Crystal & Case & Functional & Remark & Solution energy relative to hexagonal La$_{2}$O$_{3}$, H$_{2}$O and monoclinic HfO$_{2}$ [eV per La] & Magnitude of the doping-induced change in the vacuum-level step [eV] \\
\hline
slab model of the monoclinic HfO$_{2}$ (001) surface (P21/c, free-standing, 6 cation layers) & 2×1 cell, bare, doped with 1 La for Hf and 1 interstitial H per 53 Å² cell, dopants in the middle layers & LDA on r²SCAN+rVV10 geometries & not checked against measurements & 0.754 & 0.21 \\